Computed values

[PBEsol] HfTaW2C4 (space group Cmmm), on the lattice of HfTaNb2C4: near-Fermi-level density of states (DOS, window half-width ≈ 0.2 eV) = 0.372 states/eV per atom
[WC] ZrNb4 (space group C2/m), on the lattice of TiNb4: near-Fermi-level density of states (DOS, window half-width ≈ 0.2 eV) = 1.534 states/eV per atom
[r2SCAN] Mg1 Pd1 Pt1 Sn1 (space group F-43m), on the lattice of MgPtPdAl: near-Fermi-level density of states (DOS, window half-width ≈ 0.2 eV) = 0.300 states/eV per atom, mean carrier speed at the Fermi energy = 10.80 10⁵ m/s, directionally averaged bare plasma frequency = 8.042 eV, direction-averaged resistivity scaling figure of merit (ρ0λ) = 8.471 10⁻¹⁶ Ω m²
[r2SCAN] C11b Ti2Pd, -2.25% uniaxial strain along [100]: near-Fermi-level density of states (DOS, window half-width ≈ 0.2 eV) = 0.622 states/eV per atom, mean carrier speed at the Fermi energy = 4.226 10⁵ m/s, strain-induced change in total energy = 4.074 meV/atom, longitudinal stress in uniaxial tension (+) or compression (−) = -3.487 GPa
[r2SCAN] AgCu2Sn2 (space group P-6m2): near-Fermi-level density of states (DOS, window half-width ≈ 0.2 eV) = 0.352 states/eV per atom, directionally averaged bare plasma frequency = 6.663 eV, ab-plane unscreened plasma frequency = 6.875 eV, ωp ∥ c = 6.218 eV, direction-averaged resistivity scaling figure of merit (ρ0λ) = 11.10 10⁻¹⁶ Ω m², in-plane ρλ product = 10.83 10⁻¹⁶ Ω m²
[PBEsol] C2 Ga2 Mo3 Zr1 (space group P3m1): near-Fermi-level density of states (DOS, window half-width ≈ 0.2 eV) = 0.455 states/eV per atom, shear modulus (VRH average) = 106.8 GPa, Young's modulus E in the Hill approximation = 270.0 GPa, single-crystal elastic constant C11 = 314.7 GPa, single-crystal elastic constant C12 = 107.0 GPa, single-crystal elastic constant C13 = 146.9 GPa
[TASK] Hf4 In1 Rh1 (space group P4/mmm): near-Fermi-level density of states (DOS, window half-width ≈ 0.2 eV) = 0.503 states/eV per atom
[r2SCAN-L] 1T-VS2, +2.4% uniaxial strain along [11-20]: near-Fermi-level density of states (DOS, window half-width ≈ 0.2 eV) = 0.414 states/eV per atom, mean carrier speed at the Fermi energy = 1.474 10⁵ m/s, spin polarization near the Fermi level = 66.95 %, max. atomic spin moment ms = 1.082 μB
[SOGGA11] D022 VPt3: near-Fermi-level density of states (DOS, window half-width ≈ 0.2 eV) = 1.002 states/eV per atom, mean carrier speed at the Fermi energy = 2.872 10⁵ m/s, max. atomic spin moment ms = 0.000 μB [measured: VPt3 (phase not stated): ordered moment 1 μB (for V, 1.7 K, atomically ordered)]
[HSE06] Ag1 Cd5 (space group P-6m2) (remark: doubtful): near-Fermi-level density of states (DOS, window half-width ≈ 0.2 eV) = 0.180 states/eV per atom
[HSE06] Cu1 Hf1 Sc1 (space group P4/nmm): near-Fermi-level density of states (DOS, window half-width ≈ 0.2 eV) = 0.738 states/eV per atom
[r2SCAN+SOC] Lu1 Pt1 Rh1 (space group Imma): near-Fermi-level density of states (DOS, window half-width ≈ 0.2 eV) = 0.827 states/eV per atom